{"formula": "Ag2MoO4", "sg": "Fd-3m", "case": "gap: HSE06, wavelength: 589, thickness: 500", "xc": "r²SCAN+rVV10", "calculated Kane energy at the minimum direct band gap [eV]": 0.00}
{"formula": "HfTiN2Cl2", "sg": "P21/m", "case": "gap: HSE06, wavelength: 450, thickness: 500", "xc": "r²SCAN+rVV10", "calculated Kane energy at the minimum direct band gap [eV]": 1.15}